First-principles data

| Crystal | Theory | Remark | log10 of the forward rate constant in s⁻¹ at 200 °C | log10 of the forward rate constant in s⁻¹ at 300 °C | log10 of the forward rate constant in s⁻¹ at 400 °C | log10(k_rev/s⁻¹) at 300 °C, per site at unit coverages |
|---|---|---|---|---|---|---|
| elementary step SiClI* → SiI* + Cl* at the Si/Ti-terminated (0001) surface of Ti5Si3 | harmonic transition-state theory on r²SCAN+rVV10//rev-vdW-DF2 | the same calculation in rev-vdW-DF2 missed its lab check on barriers; run without spin, with rev-vdW-DF2's change with spin added; the program warned about an electronic state; no saddle, and the path may rise further | 9.9 | 10.4 | 10.8 | 1.6 |